[DFT (LDA)] Ba2Sr2Zn [I4/mmm], +1.5% uniaxial strain along [100]: N(E) within ~0.2 eV of E_F = 1.228 states/eV per atom
[r2SCAN-L] tetragonal ordered InSb0.2As0.8 [I4/mmm, no. 139], external pressure of 0.5 GPa: N(E) within ~0.2 eV of E_F = 0.540 states/eV per atom
[TM] tetragonal manganese distannide [P4/mmm, no. 123] (remark: not the ground state): N(E) within ~0.2 eV of E_F = 0.625 states/eV per atom, mean magnitude of the group velocity on the Fermi surface = 5.622 10⁵ m/s, spin polarisation near the Fermi level = -7.43 %, largest on-site spin moment = 3.044 μ_B [lab value: MnSn2 (tetragonal, I4/mcm): ordered moment 2.3 μB (for Mn, neutron diffraction)]
[AM05] Hf5C4O [R-3m], -1% uniaxial strain along [11-20]: N(E) within ~0.2 eV of E_F = 0.272 states/eV per atom
[DFT-r2SCAN] cubic GaRuPdHf [F-43m, no. 216]: N(E) within ~0.2 eV of E_F = 0.630 states/eV per atom, mean magnitude of the group velocity on the Fermi surface = 4.285 10⁵ m/s, stiffness matrix element C11 = 173.1 GPa, stiffness matrix element C12 = 201.7 GPa, stiffness matrix element C44 = 78.92 GPa
[HISS+SOC] LuNi4Ga2Al [R-3m], +0.5% biaxial strain in the (10-10) plane: N(E) within ~0.2 eV of E_F = 0.335 states/eV per atom
[DFT-r2SCAN] orthorhombic Ir2Pd3PtFe2 [Pmmm, no. 47]: N(E) within ~0.2 eV of E_F = 0.741 states/eV per atom, spin polarisation near the Fermi level = 17.81 %, largest on-site spin moment = 3.435 μ_B
[DFT-r2SCAN] tetragonal CdNb2Ti [P42/mmc, no. 131]: N(E) within ~0.2 eV of E_F = 1.271 states/eV per atom
[SCAN] rhombohedral BiIn2Cu [R3m, no. 160], external pressure of 6 GPa: N(E) within ~0.2 eV of E_F = 0.389 states/eV per atom, mean magnitude of the group velocity on the Fermi surface = 9.834 10⁵ m/s
[rev-vdW-DF2] monoclinic PtNbS2Se2 [Pm, no. 6]: N(E) within ~0.2 eV of E_F = 0.521 states/eV per atom
[TASK] A15 Nb3Al [Pm-3n]: N(E) within ~0.2 eV of E_F = 1.374 states/eV per atom
[vdW-DF3-opt1] tetragonal Au3Ta2 [I4/mmm, no. 139], ε_[100] = -1%, uniaxial: N(E) within ~0.2 eV of E_F = 0.602 states/eV per atom
[DFT-HSE06] cubic ordered Hf0.5Zr0.5Fe2 [F-43m, no. 216], cell parameters taken from HfFe4Pd: N(E) within ~0.2 eV of E_F = 0.322 states/eV per atom, spin polarisation near the Fermi level = 40.76 %, largest on-site spin moment = 2.836 μ_B
[r2SCAN+SOC] TaNi3 [Pmmn]: N(E) within ~0.2 eV of E_F = 0.588 states/eV per atom
[rSCAN] tetragonal lanthanum antimonide [P4/mmm, no. 123] (remark: doubtful): N(E) within ~0.2 eV of E_F = 0.404 states/eV per atom, mean magnitude of the group velocity on the Fermi surface = 3.825 10⁵ m/s
[DFT-HSE06] orthorhombic Pd5Ag3 [Imm2, no. 44]: N(E) within ~0.2 eV of E_F = 0.529 states/eV per atom